First-principles data

bixbyite Y₂O₃, calcium–vacancy complex (Ca_Y–V_O), charge -1, on the Y site with 6 O at 2.28 Å, atom: Y with 5 O at 2.22 to 2.37 Å, 2.3 Å from the defect by PBEsol ΔSCF on r²SCAN geometries (remark: such values missed their lab check, which had only other elements) => yttrium 3d core-electron binding energy minus its value at the same site in the defect-free lattice -0.84 eV, Y 3d core-level binding energy shift relative to the average over Y sites in the perfect crystal -0.87 eV
bare NiSi(010), in the setting Pnma, whose b is the shortest axis, C atom (bonded to 2 H, N and C; one of 6 alike) of intact adsorbed Ta(NtBu)(NEt2)3, coverage 0.44 per nm² by r²SCAN ΔSCF on r²SCAN+rVV10 geometries (remark: its lab check passed, but had no case like this; the thin slab distorts; the surface is metastable, as it has a lower form) => BE(C 1s) relative to the Fermi edge with single-line experimental calibration 286.28 eV